Calculated properties

transition-state theory on r2SCAN-D4//PBE0-D3(BJ) predicts that the gas-phase reaction AlCl2(OEt) → AlCl2(OH) + C2H4 (remark: not checked against measurements) has a log10[k∞(200 °C)/s⁻¹] of -13.7, a log10[k∞(300 °C)/s⁻¹] of -9.0 and a log10[k∞(400 °C)/s⁻¹] of -5.6.
transition-state theory on PBE0-D3(BJ) predicts that the gas-phase reaction SnMe3(NHMe) → SnHMe3 + HN=CH2 (remark: not checked against measurements) has a log10[k∞(200 °C)/s⁻¹] of -15.1, a log10[k∞(300 °C)/s⁻¹] of -10.1 and a log10[k∞(400 °C)/s⁻¹] of -6.7.